Computed values

Formula & Space group & Case & Theory & Remark & Result \\
\hline
Ti3Sn6S6PSe11 & Cm & - & MS0 & - & density of states N(E) averaged over approximately E_F ± 0.4 eV 0.373 states/eV per atom \\
ilmenite-type lithium niobate & R-3 & substitutional erbium impurity at the niobium site (ErNb), 1 out of 8 & DFT (PBEsol) & doubtful: the cells may differ in a second way, such as a distortion that only some of them made, so their differences needn't come from the stated change & total magnetization of the cell 5 μ_B \\
CaB4O7 & Pmn21 & Mg substituting for Ca, 1 in 4 & r2SCAN meta-GGA & - & ΔE_sub 2.39 eV \\
iron & - & slab cut parallel to the (0001) plane, around 8 angstroms thick, outermost iron swapped out for nickel & HSE06 hybrid DFT & - & theoretical band gap 0.00 eV \\
HfTiSSe3 & Pm & ultrathin sheet, 1L & rVV10 & - & electron work function 5.49 eV \\
Zn2HgS3 & Cmc21 & - & r2SCAN+D3(BJ)-ATM+SOC & - & electron effective mass m* 0.16 m_0 \\
LaPt4Al3 & R-3m & substitutional zinc impurity at the aluminum site (ZnAl) (8-fold site), 1 out of 21 & r2SCAN meta-GGA & - & density of states N(E) averaged over approximately E_F ± 0.4 eV 0.280 states/eV per atom \\
Ta4CoAl & P4/mcc & - & HSE06 hybrid DFT & - & density of states N(E) averaged over approximately E_F ± 0.4 eV 0.591 states/eV per atom \\
HfZr3N2 & Cmmm & Nb substituting for Hf, 1 in 4 & PET-OMat-S (machine-learned potential) & - & ΔE_sub 0.57 eV \\
Si2GeO6 & Cm & - & DFT (PBEsol) & - & Debye temperature derived from elastic moduli 828.4 K \\
Ti2TaFe & P4/mmm & neutral titanium-on-tantalum antisite (TiTa), supercell of 32 atoms & r2SCAN+rVV10 & - & density of states N(E) averaged over approximately E_F ± 0.4 eV 0.791 states/eV per atom \\
Rb2Hg2SnI4 & I4/mmm & (101) surface, 18.8 Å film & HSE06 hybrid DFT & - & theoretical E_g (direct) 0.962 eV \\
Ca2AlF8 & C2/m & (100) slab, d_slab = 13.1 Å & r2SCAN meta-GGA & - & electron work function 7.84 eV \\
TaZn3 & P6_3/mmc & (0001) slab, d_slab = 6.7 Å & DFT (PBEsol) & - & electron work function 4.39 eV \\
PZT 50/50 & Cm & - & DFT (PBEsol) & - & theoretical widest band gap in the vicinity of the Fermi level 2.742 eV; theoretical energy gap between occupied and unoccupied states 2.742 eV \\
Ti4C2SnPb & P2/m & - & HSE06 hybrid DFT & - & theoretical band gap 0.00 eV \\